Compound	Space group	Method	Result	experiment
SnZr<sub>2</sub>GeTe<sub>2</sub>	I4/mmm, tetragonal	DFT (r2SCAN)	ΔE<sub>f</sub> -0.78 eV atom⁻¹	-
Au<sub>4</sub>SeS	P-43m, cubic	DD-r²SCANH with spin-orbit coupling	energy by which the lowest direct gap exceeds the band gap with the DD-r2SCANH functional 0.00 eV	-
Cs<sub>2</sub>PbFeC<sub>6</sub>N<sub>6</sub>	Fm-3m, cubic	r²SCAN+rVV10	volumetric mass density 3.23 g/cm3; energy of cohesion 5.40 eV atom⁻¹	-
Nb<sub>2</sub>NaO<sub>4</sub>	P-6m2, hexagonal	DFT (r2SCAN)	mean atomic volume 12.9 Å³/atom	-
HfCoBi<sub>2</sub>O<sub>6</sub>	P2<sub>1</sub>/c, monoclinic	r²SCAN+U	ΔE<sub>f</sub> -2.05 eV atom⁻¹	-
CuYOSe	R-3m, rhombohedral	r²SCAN+rVV10	signed distance to the hull of all other phases (positive above) 46 meV/atom	-
CeSi<sub>2</sub>	P6/mmm, hexagonal	DFT (r2SCAN)	volumetric mass density 5.40 g/cm3; signed distance to the hull of all other phases (positive above) -13 meV/atom; energy of cohesion 5.11 eV atom⁻¹; electronic density of states at the Fermi level N(E<sub>F</sub>) 0.85 per eV per atom	CeSi2 (body-centred tetragonal, I41/amd): density = 5.31 g/cm³
scheelite-type MoBaO<sub>4</sub>	-	hybrid DFT (HSE06)	magnetic moment per atom 0.00 μB/atom	-